Relaxed structures from a DFT study of Si on B's site next to a vacancy of B in BN (P63/mmc); at the measured lattice

They can include metastable forms, forms that only their symmetry keeps from distorting, and reference structures, such as a clean host or a free molecule. Many lattices were held, and may come from another functional. Learned potentials proposed many of the starting structures, and made any amorphous part.

A supercell with the defect (82 B, 84 N and 1 Si atoms, charge -2), relaxed in r2SCAN:
167
Lattice="-8.764 6.5056 -6.661 -8.764 6.5056 6.661 8.764 6.5056 -6.661" pbc="T T T"
B -1.277 12.283 -11.675
N -1.271 13.732 -11.696
N -0.015 11.569 -11.609
B -3.744 9.41 -9.134
N -5.014 10.133 -8.597
N -2.472 10.133 -8.607
B -6.234 9.413 -8.471
B -1.254 9.414 -8.478
B -5.003 11.549 -8.464
B -2.488 11.55 -8.467
N -3.745 12.29 -8.457
B -3.744 13.726 -8.387
N -4.996 14.459 -8.361
N -2.491 14.459 -8.355
B -4.994 15.906 -8.366
N -6.243 16.633 -8.359
B 1.259 9.41 -8.334
B 3.76 9.406 -8.32
N 0.015 10.131 -8.347
N 2.517 10.134 -8.31
B 0.014 11.574 -8.328
N -6.257 12.296 -8.338
N -1.236 12.295 -8.344
B -6.251 13.738 -8.344
B -1.237 13.736 -8.332
N -9.962 11.527 -5.169
B -10.001 14.535 -5.243
B 6.235 7.944 -5.05
B -10.02 10.094 -5.057
N -6.276 5.048 -4.973
N -3.775 5.041 -4.987
N -1.274 5.034 -4.978
N 1.233 5.031 -4.962
N 3.738 5.049 -4.982
N 6.243 5.069 -5.003
B -0.017 5.749 -4.983
B -7.529 5.773 -4.972
B -5.026 5.768 -4.989
B -2.523 5.761 -4.997
B 2.486 5.751 -5.007
B 4.985 5.776 -5.003
N -7.527 7.216 -4.989
N -5.028 7.21 -4.995
N -2.53 7.202 -5.005
N -0.032 7.194 -5.002
N 2.47 7.2 -5.026
N 4.983 7.224 -5.046
B -8.779 7.935 -4.996
B -6.276 7.937 -4.991
B -3.778 7.931 -5.003
B -1.281 7.923 -5.004
B 1.216 7.918 -5.007
B 3.718 7.925 -5.019
N -8.772 9.376 -4.976
N -6.277 9.381 -4.984
N -3.783 9.374 -5
N -1.291 9.366 -5.008
N 1.2 9.357 -4.994
N 3.704 9.359 -5
B -7.523 10.107 -4.973
B -5.025 10.101 -4.995
B -2.535 10.095 -5.011
B -0.044 10.092 -4.997
B 2.444 10.089 -4.988
N -5.024 11.548 -4.984
N -2.539 11.541 -5.008
N -0.057 11.534 -4.984
N -7.51 11.556 -4.956
B -8.747 12.292 -5.042
B -6.265 12.278 -4.958
B -3.778 12.27 -4.998
B -1.291 12.265 -4.996
N -8.77 13.741 -4.996
N -3.779 13.717 -4.992
N -1.287 13.712 -4.986
B -5.025 14.444 -4.972
B -2.526 14.437 -4.992
N -5.025 15.889 -4.976
B -6.279 16.615 -4.965
N -6.272 13.724 -4.944
B -7.526 14.453 -4.934
N -10.04 15.926 -4.856
N -7.529 15.901 -4.94
B -8.79 16.63 -4.903
B -11.318 16.654 -4.657
N -12.505 14.446 -2.028
B -13.738 13.749 -1.896
B -11.278 13.751 -1.876
B -12.508 11.574 -1.754
N -13.756 12.293 -1.761
N -11.257 12.293 -1.761
N -15.008 14.467 -1.812
N -10.006 14.465 -1.818
B 0.02 2.901 -1.657
N 1.259 3.627 -1.661
N -8.75 7.96 -1.651
N 1.264 7.962 -1.677
B -11.257 9.399 -1.698
B -8.753 9.405 -1.659
B 1.268 9.409 -1.693
N -12.507 10.122 -1.715
N -10.006 10.126 -1.687
N -7.504 10.132 -1.652
N 0.02 10.14 -1.699
B -15.002 11.578 -1.727
B -10.012 11.576 -1.715
B -7.507 11.577 -1.674
B -4.999 11.576 -1.652
B 0.021 11.582 -1.697
N -8.756 12.298 -1.708
N -6.252 12.301 -1.673
N -3.745 12.302 -1.657
N -1.237 12.303 -1.675
B -8.767 13.749 -1.738
B -6.256 13.745 -1.679
B -3.746 13.743 -1.667
B -1.233 13.745 -1.676
N -7.503 14.469 -1.693
N -4.999 14.468 -1.678
N -2.492 14.469 -1.664
B -2.493 2.898 -1.622
N -3.748 3.622 -1.622
N -1.242 3.625 -1.593
B -6.243 5.077 -1.611
B 1.258 5.069 -1.636
N -7.494 5.796 -1.635
B -7.491 7.243 -1.624
B -0.002 7.26 -1.585
N -6.244 7.967 -1.605
B -6.247 9.41 -1.62
B -1.233 9.412 -1.622
N -5 10.138 -1.635
N -2.49 10.139 -1.59
B -2.49 11.574 -1.638
B -3.77 5.054 -1.453
N -4.987 5.798 -1.539
N -0.005 5.797 -1.537
B -4.976 7.264 -1.478
N -1.225 7.986 -1.539
B -3.748 9.405 -1.547
B -1.23 5.057 -1.432
N -3.749 7.986 -1.414
N -2.508 5.737 -1.067
B -2.46 7.383 -0.91
N -2.291 7.437 0.673
Si -2.554 5.825 0.855
N -3.894 4.994 1.411
N -2.53 2.886 1.582
B -3.819 3.582 1.567
B -5.128 5.8 1.574
N -5.069 7.166 1.58
N -6.35 5.006 1.688
B -7.569 5.761 1.697
N -7.56 7.203 1.717
B -8.784 7.923 1.702
B -6.229 7.892 1.731
N -11.286 9.377 1.674
N -8.777 9.374 1.702
B -12.536 10.102 1.674
B -10.023 10.093 1.682
B -7.497 10.081 1.751
N -6.25 9.377 1.867
B -4.988 10.119 2.033
N -3.75 9.613 2.575
N -7.494 5.796 4.949
B -7.483 7.245 4.92
N -8.749 7.964 4.971
